{"compound": "C14H32N2O8P2", "space_group": "P-1, #2", "method": "r2SCAN+rVV10", "hole mass (at 19° from [1−10]) [m_e]": 12, "hole mass (at 24° from the normal to the bc plane) [m_e]": 20, "hole mass (at 18° from c) [m_e]": 27}
{"compound": "ordered Ba0.5Sr0.5Pd", "space_group": "Pmc21, #26", "method": "r²SCAN", "interband ε2 (0.5 eV)": 43, "interband ε2 (0.75 eV)": 32, "interband ε2 (1 eV)": 34, "interband ε2 (1.25 eV)": 21, "interband ε2 (1.5 eV)": 16, "interband ε2 (2 eV)": 10}
{"compound": "La4Te2S3", "space_group": "Cmce, #64", "method": "r2SCAN+rVV10", "interband ε2 (0.5 eV)": 37, "interband ε2 (0.75 eV)": 24, "interband ε2 (1 eV)": 10, "interband ε2 (1.25 eV)": 5.2, "interband ε2 (1.5 eV)": 3.3, "interband ε2 (2 eV)": 1.9}
{"compound": "WNiP2", "space_group": "P63/mmc", "method": "r²SCAN", "field gradient Vzz (W) [×10²¹ V/m²]": -9.42, "field gradient's asymmetry (W)": 0.00, "field gradient Vzz (Ni) [×10²¹ V/m²]": -2.15, "field gradient's asymmetry (Ni)": 0.00, "quadrupole coupling size (Ni) [MHz]": 8.41, "highest NQR line (Ni) [MHz]": 4.21}
{"compound": "Ti5RhPd4", "space_group": "P4/mmm", "method": "r²SCAN", "nearest neighbours (Ti–Rh) [Å]": 2.68, "nearest neighbours (Ti–Pd) [Å]": 2.77}
{"compound": "Cu4Sr2GeP3", "space_group": "P-4m2, #115", "method": "r²SCAN", "mean interband ε2 from 800 to 2500 nm": 28}
{"compound": "Ti4VP6O24", "space_group": "R-3, #148", "method": "r2SCAN+U shifted to the HSE06 gap", "computed onset above band gap [eV]": 0.12, "onset of direct absorption at 10 per μm [eV]": 2.48, "direct absorption at 589 nm [per μm]": 0.00, "efficiency of an ideal solar cell 0.5 μm thick by direct absorption [%]": 11.1}
{"compound": "Gd5Si3", "space_group": "P63/mcm, #193", "method": "r²SCAN", "mean Bader basin volume (Gd) [Å³]": 21.1, "mean Bader basin volume (Si) [Å³]": 33.0}